DFT results

rev-vdW-DF2 predicts that the band of the antisymmetric deformation of CH3 bonded to O (4 modes per cell) at the reacting site after the step O-Hf(OMe)3* + H2S → O-Hf(OMe)2(SH)* + MeOH (earlier: Hf(OMe)4 monomer binds at O-H and loses OMe as MeOH) on SiO2(101) (α-cristobalite, 4.9 single silanols/nm²) (slab model with a cell area of 1.6 nm²) (remark: such values missed their lab check in r2SCAN+rVV10; the product may have lower forms) has a harmonic vibrational frequency (intensity-weighted average) of 1440 1/cm.

rev-vdW-DF2 gives the band of the rock of CH3 bonded to Al (mixed with the Zn-O stretch of O bonded to Al and three Zn; Al-C stretch of CH3 bonded to Al; the 4th highest in wavenumber of 4 such; one mode per cell) at the reacting site before the step AlMe2* → AlMe* + Me* (earlier: AlMe3 monomer dissociates at its bond to Me) on bare amorphous InGaZnO4 (1.2 nm² cell) (remark: such values missed their lab check in r2SCAN+rVV10; one small patch, and a learned potential made the glass) a harmonic wavenumber of 566 1/cm.